First-principles data

MACE-MPA-0 (machine-learned potential) gives ScInN2 (P4/mmm) a bulk modulus B of 181 GPa.